DFT results

## GeLiRhZr in F-43m, no. 216
DFT (PBEsol) results
calculated minimum direct band gap: 1.933 eV

## AlCaOSb in P6_3mc, no. 186
AM05 results
calculated electronic band gap: 1.34 eV

## Ir2RhTa3Zr6 in Cmmm, no. 65, (100) biaxial strain, ε = +1.5%
DFT (PBEsol) results
lowest q = 0 optical phonon frequency ν_opt (minus sign if imaginary): 42.24 cm-1

## CdS in R3m, no. 160
revPBE0 results
calculated minimum direct band gap: 2.968 eV
expt.: CdS (greenockite, P63mc): band gap 2.4 eV